DFT results

Compound  Symmetry  Case  Functional  ΔE vs. the undeformed cell [meV/atom]  Applied uniaxial stress (σ > 0 for tension) [GPa]
RbCdCl2Br  P4/mmm, no. 123  [001] axis strained by +2%, remaining dimensions unchanged  DFT (PBEsol)  1.615  1.067